Simulation summary

PBEsol on rescaled r²SCAN geometries run on Cu (Fm-3m), Al-Mn pair (Al on Cu's site and Mn on Cu's site), 108-site supercell, 4.40 Å apart, on lattice sites 4.37 Å apart, sharing 2 host neighbours (remark: the same calculation in r2SCAN missed its lab check on indium's pairs in Cu and Ag) finished: binding energy (positive if they attract) = 0.011 eV
RPBE on r²SCAN+rVV10 geometries run on Hf adatom on free-standing single-layer 1H-MoS2 containing three empty S columns about one ring (remark: the same calculation in r2SCAN+rVV10 missed its lab check) finished: binding energy (at its deepest site, against the free atom, positive if bound) = 6.75 eV, energy relative to the free atom (at the transition state for passing through) = -3.79 eV, energy relative to an adatom on the pristine sheet (at its deepest site) = -4.81 eV, energy relative to an adatom on the pristine sheet (at the transition state for passing through) = -1.86 eV
r²SCAN+rVV10 run on Mo single atom + V_S(top) in free-standing 1T-PtS2 monolayer (remark: this method missed its lab check; a lower state that displaces an atom of the sheet isn't counted) finished: binding energy (at its deepest site, against the free atom, positive if bound) = 4.09 eV, energy relative to bulk Mo (at its deepest site) = 1.91 eV, energy relative to an adatom on the pristine sheet (at its deepest site) = -2.17 eV
r²SCAN+rVV10 run on lone Zr atom on a substrate-free pristine 1T-PtSe2 single layer (remark: this method missed its lab check) finished: binding energy (at its deepest site, against the free atom, positive if bound) = 7.23 eV, energy relative to the free atom (at the transition state for passing through) = -3.62 eV, energy relative to bulk Zr (at its deepest site) = -1.28 eV, energy relative to bulk Zr (at the transition state for passing through) = 2.34 eV
RPBE on rescaled r²SCAN geometries run on silver (Fm-3m), substitutional In-Pd pair (both on Ag sites), 108-site supercell (remark: the same calculation in r2SCAN missed its lab check on indium's pairs in Cu and Ag) finished: binding energy (of the most stable configuration found, positive if they attract) = 0.094 eV
RPBE on r²SCAN+rVV10 geometries run on one Li atom on free-standing monolayer 1H-MoS2 with a 21.8° tilt boundary of pentagons and heptagons, with S-S bonds (remark: the same calculation in r2SCAN+rVV10 missed its lab check) finished: binding energy (at its deepest site, against the free atom, positive if bound) = 2.48 eV, energy relative to the free atom (at the transition state for passing through) = -1.53 eV, energy relative to an adatom on the pristine sheet (at its deepest site) = -1.07 eV, energy relative to an adatom on the pristine sheet (at the transition state for passing through) = -0.12 eV
r2SCAN meta-GGA run on tantalum (Im-3m), H_i-N_i defect pair, 108-site supercell, 4.08 Å apart, sharing 1 host neighbour, H beside 4 Ta, N beside 6 Ta (remark: not checked against measurements) finished: binding energy (positive if they attract) = 0.055 eV
rev-vdW-DF2 on r²SCAN+rVV10 geometries run on isolated Mg atom on free-standing monolayer h-BN with a four-atom hole (one N and its 3 neighbours) passivated by one H on each of its 6 rim atoms (remark: the same calculation in r2SCAN+rVV10 missed its lab check) finished: binding energy (at its deepest site, against the free atom, positive if bound) = 0.19 eV, energy relative to the free atom (at the transition state for passing through) = 1.69 eV, energy relative to an adatom on the pristine sheet (at its deepest site) = -0.04 eV, energy relative to an adatom on the pristine sheet (at the transition state for passing through) = 1.84 eV